tetragonal SiO$_2$ (space group P4$_2$/mnm), rutile-type structure, in tension along [001], other stresses relaxed | r2SCAN meta-GGA | true tensile stress at 1% strain: 6.29 GPa | true tensile stress at 2.5% strain: 14.9 GPa | true tensile stress at 5% strain: 27.4 GPa | true tensile stress at 7.5% strain: 37.8 GPa | true tensile stress at 10% strain: 46.3 GPa | true tensile stress at 12.5% strain: 53.0 GPa
sphalerite-type AlN with Be and Ti occupying 16.7% and 16.7% of the cation sublattice, respectively, stress-free, one quasi-random Al32Be8Ti8N48 cell | DFT (PBEsol) (remark: not checked against measurements) | a: 4.351 Å
cubic RuSi (space group Pm$\bar{3}$m), interstitial Sb | optB86b-vdW on r2SCAN geometries (remark: not checked against measurements; it pushes an atom of Si off its site) | dissolution energy of Sb, referenced to bulk Sb: 8.49 eV
cubic Al$_2$Pt (space group Fm$\bar{3}$m), interstitial C, most stable site, C taken from diamond | PBEsol on rescaled r2SCAN geometries (remark: not checked against measurements; the lowest interstitial has a host atom off its site, which may take a high barrier to reach; in the undisturbed crystal it would dissolve less, bind to vacancies more strongly and perhaps move faster) | E$_{sol}$ (no ZPE): 2.17 eV
bulk crystalline ZrO$_2$ (space group P21/c), etch reaction ZrO2(s) + 4 CF3COOH(g) → Zr(CF3COO)4(g) + 2 H2O(g) | rev-vdW-DF2//r2SCAN+rVV10 (remark: only r2SCAN+rVV10 has a lab check's verdict) | overall reaction energy, normalized per atom removed: 0.64 eV
gaseous W(CO)2, name: dicarbonyltungsten | CCSD(T)//ωB97X-D3(BJ) | adiabatic electron affinity (EA_a): 1.79 eV
bare anatase TiO2(101), etch step CF3I(g) → CF3 (on 1 O and 1 Ti) + I (on 1 Ti) (CF3I breaking its C-I bond), 1.16 nm² cell | r2SCAN+rVV10 (remark: charges from the smooth valence density) | net atomic charge of the reacting Ti in the TS from Bader analysis: 2.28 e | net atomic charge of the reacting O in the TS from Bader analysis: -1.02 e | net atomic charge of the reacting C in the TS from Bader analysis: 2.22 e | net atomic charge of the reacting I in the TS from Bader analysis: -0.33 e
perovskite-phase SrZrO$_3$ with Si occupying 1 of the Zr sites in 8 formula units, stress-free, space group R-3, pseudocubic axes a ≤ b ≤ c, single domain at 0 K and fixed strain | DFT-LDA (remark: not checked against measurements) | secant permittivity along c between ±1 MV/cm: 46.2 | induced polarisation along the c axis at 1 MV/cm: 4.00 μC/cm² | W$_{st}$ (1 MV/cm, E ∥ c): 1.97 J/cm³
gas-phase dissociative electron attachment e⁻ + LaCl3(SMe2) → LaCl3⁻ + Me2S | CCSD(T)//ωB97X-D3(BJ) (remark: not checked against measurements) | thermodynamic threshold energy at 0 K: -0.42 eV
decomposition of adsorbed CCC into adsorbed C2 and adsorbed C on Al/Cu-terminated θ-CuAl$_2$(101) | rev-vdW-DF2 (remark: not checked against measurements; the surface itself rearranges) | energy change of the surface reaction, each species adsorbed on its own: 0.56 eV
hydroxylated monoclinic HfO$_2$($\bar{1}$11) slab carrying 2.3 bridging and 2.3 terminal OH groups per square nanometer, band of the skeletal bend at C bonded to Mo and O (mixed with the skeletal bend at Mo bonded to five C and O; skeletal bend at O bonded to C and Hf; the 4th highest in wavenumber of 4 such; one mode per cell) at the reacting site after the step Mo(CO)6 → Mo(CO)5* + CO, 1.3 nm² cell | r2SCAN+rVV10 (remark: such values missed their lab check in r2SCAN+rVV10; the product may have lower forms) | harmonic vibrational wavenumber ν̃: 334 cm^-1 | harmonic frequency of the deuterated isotopologue (D replacing H): 334 cm^-1
the aqueous conversion of [Bi(C2H4NO2)(OH)(H2O)3]⁺ (pentagonal pyramidal, singlet, ligand bound by 1 amine N and 1 carboxyl O) to [Bi(C2H4NO2)(OH)(H2O)2]⁺ (square pyramidal, singlet, ligand bound by 1 amine N and 1 carboxyl O), balanced by liquid water; ligand, in any protonation state: glycinate | r2SCAN-D4/SMD//B3LYP-D4 with no outer waters (remark: not checked against measurements) | standard free energy change ΔG° at 25 °C: -2.9 kJ/mol
individual Pd atom on an uncovered GaAs(110) substrate, unreacted with the surface | DFT (PBEsol) (remark: the same calculation in r2SCAN+rVV10 missed its lab check) | single-atom adsorption strength relative to the gas-phase atom (higher = more strongly bound): 4.16 eV
θ-Al$_2$O$_3$ (space group C2/m), complex of a Hf substitutional on Al and an O vacancy, charge 0, spin 1/2, on the Al site with 6 O at a mean 1.93 Å and the O site with 3 Al at a mean 1.79 Å, about Cs symmetry, nucleus: O with 2 Al at 1.75 to 1.89 Å and 1 Hf at 2.07 Å, 2.07 Å from the atom with the most spin, mean of 2 alike | DD-PBE0 on HSE06 geometries (remark: the sign means little, as η is near 1) | e²qQ/h for ¹⁷O: -2.37 MHz
In dangling bond (backed by two As and two O) near the Al$_2$O$_3$/In-terminated InAs(001) interface, 1.0 Å into the InAs from interface 1, the upper cation-terminated (001) face of InAs against Al2O3, total charge 0, reaction: In• + H2O → In-OH + H | r2SCAN meta-GGA (remark: one path at one site in one model; the released atom ends up bonded, not free; more than one step, with one saddle converged; only H's modes are counted; not checked against measurements) | vibrational zero-point term in the forward activation barrier for ¹H: -0.263 eV | zero-point energy contribution to the forward reaction barrier for deuterium: -0.186 eV | zero-point contribution to the barrier of the back reaction with hydrogen: -0.040 eV | ΔZPE‡_rev (D): -0.028 eV | reaction-energy shift from zero-point motion for ¹H: -0.222 eV | difference in zero-point energy between products and reactants, with deuterium: -0.157 eV
hexagonal AlV$_2$C (space group P6$_3$/mmc), vacancy-mediated migration of Zn, on Al's site, paired with a vacancy of Al | optB86b-vdW on r2SCAN geometries (remark: not checked against measurements; activation energies built on it missed their lab check) | activation energy for migration within the (001) plane: 0.75 eV | highest saddle-point energy for solute jumps, relative to the most stable solute–vacancy pair: 0.66 eV
the reaction Ir(C2H4)2Cp(g) + 5/6 chd(g) → Ir(s) + 25/18 C6H6(g) + 17/6 C2H4(g), chd: 1,3-cyclohexadiene | r2SCAN+rVV10//rev-vdW-DF2 (remark: this method missed its lab check, putting depositions too far uphill) | electronic energy change of the reaction, ΔE: -0.59 eV | reaction free energy at 200 °C with each gas at 1 bar: -2.46 eV | reaction free energy at 300 °C with each gas at 1 bar: -2.82 eV | reaction free energy at 400 °C with each gas at 1 bar: -3.18 eV
nitrided 4H-SiC/SiO$_2$ stack with (0001) and (000-1) interfaces, interstitial H (charge -1; 0.5 Å into the amorphous SiO2 from the interface at the C face (000-1) of 4H-SiC; nearest its centre are H at 0.0 Å, O at 1.0 Å and C at 1.6 Å) in a stack | PBEsol on HSE06 geometries (remark: atoms' shifts narrowly missed their lab check; one small model of the interface; its carriers may lie in a trap of the stack's own; the H stays a proton, with its electrons on the stack's own atoms) | initial-state shift in the 1s binding energy of one nitrogen atom caused by the defect centered 3.3 Å away: -0.47 eV | initial-state shift in the 2p binding energy of one silicon atom caused by the defect centered 3.4 Å away: -0.46 eV | initial-state shift in the 1s binding energy of one nitrogen atom caused by the defect centered 3.6 Å away: -0.52 eV | initial-state shift in the 2p binding energy of one silicon atom caused by the defect centered 3.6 Å away: -0.45 eV
MgAl2O4 spinel (space group Fd-3m), Ru on Mg's site | DD-RSH-CAM (remark: less sure for a partly filled d or f shell; the host's gap may be too wide) | transition level ε(2+/1+) measured from the VBM: 2.88 eV | transition level ε(2+/1+) measured down from the CBM: 6.35 eV | transition level ε(1+/0) measured from the VBM: 4.62 eV | transition level ε(1+/0) measured down from the CBM: 4.61 eV | transition level ε(0/1−) measured from the VBM: 6.95 eV | transition level ε(0/1−) measured down from the CBM: 2.28 eV
slab of Ge(100)-(2×1) with one OH and one H bonded to every dimer, OH lining one side of the row and H the other, etch step (*Ge)2(*GeH)Ge(OH) + HCl(g) → (*Ge)(*GeH)GeCl(OH) + *GeH (HCl breaking the Ge-Ge back bond), at the Ge that starts bonded to O at 1.80, Ge at 2.44, Ge at 2.45 and Ge at 2.52 Å, whose 2.45 Å bond breaks, 1.28 nm² cell | transition-state theory on HSE06-D3(BJ)//r2SCAN+rVV10 (remark: r2SCAN+rVV10 missed its lab check on barriers; a higher saddle may lie on the way; a lower path may exist; a proton is already shared or passed in the adsorbed state; the saddle covers only a later part of the step) | base-10 logarithm of the first-order rate constant in s⁻¹ for reaction of the adsorbed reactant at 25 °C: -23.3 | base-10 logarithm of the first-order rate constant in s⁻¹ for reaction of the adsorbed reactant at 250 °C: -7.3 | base-10 logarithm of the first-order rate constant in s⁻¹ for reaction of the adsorbed reactant at 600 °C: 1.2
4H-SiC(0001):OH, with a 1:1 ratio of OH to top-layer Si atoms, ordered monolayer of the aminosilane C15H36N2Si (O-H* + R-SiMe2(NMe2) → O-SiMe2R* + HNMe2, R = 11-aminoundecyl), 2.04 molecules per nm², 1 per cell | rev-vdW-DF2 (remark: this kind of calculation missed its lab check; on the hexagonally stacked one of this polytype's two terraces) | molecular layer thickness, taken as the vertical distance from the uncoated surface's top atom to the layer's top atom, H not counted: 8.5 Å
hydroxylated rutile-phase SnO$_2$(110) bearing 4.7 terminal and 4.7 bridging OH groups per nm², reaction O-H* + Sn(dmamp)2 → O-Sn(dmamp)* + Hdmamp (first ligand exchange; dmamp = 1-dimethylamino-2-methyl-2-propoxo), 1.29 nm² cell | rev-vdW-DF2//r2SCAN+rVV10 (remark: not checked against measurements; sensitive to the slab's thickness) | adsorption energy before reaction, E(adsorbed) − E(separated): -1.67 eV | E(separated products) − E(separated reactants): -0.71 eV | energy of the separated products relative to the separated reactants, at the best site found: -0.84 eV | reaction energy from separated reactants to adsorbed products, before desorption: -1.22 eV | desorption energy E$_{des}$ (gaseous product): 0.51 eV
aqueous cleavage of the Si-As bond of SiH2(OH)-AsH2 (a cluster model of arsenic-doped silicon) by water (helped by NH3), 3 further explicit waters, etchant at 1 mol/L, associative path | ωB97M-V/SMD//B3LYP-D4 (remark: this method missed its lab check) | ΔE‡_elec(gas) contribution to ΔG‡ (25 °C): 23.0 kJ/mol | continuum solvation correction ΔΔG_solv to the free-energy barrier at 25 °C: -24.5 kJ/mol | ΔZPE‡ at 25 °C: 2.8 kJ/mol | ΔH$_{therm}$ contribution to ΔG‡(25 °C): -1.2 kJ/mol | -TΔS term in the Gibbs free energy barrier at 25 °C: 52.9 kJ/mol
β-phase Si$_3$N$_4$(0001) at coverages of 6.0 NH$_2$ nm⁻² and 6.0 NH nm⁻², reaction N-SiH2Cl* + N → N-SiHCl* + NH (hydrogen abstraction by a radical; following N-H* + SiH2Cl2 → N-SiH2Cl* + HCl; the grafted Si is bonded to one NH of the surface), 1.50 nm² cell | transition-state theory on HSE06-D3(BJ)//r2SCAN+rVV10 (remark: not checked against measurements) | common logarithm of the reaction rate in s⁻¹ per open site under 1 Torr of reactant gas at 100 °C: 0.4 | common logarithm of the reaction rate in s⁻¹ per open site under 1 Torr of reactant gas at 200 °C: 1.3 | common logarithm of the reaction rate in s⁻¹ per open site under 1 Torr of reactant gas at 300 °C: 2.0 | common logarithm of the reaction rate in s⁻¹ per open site under 1 Torr of reactant gas at 400 °C: 2.4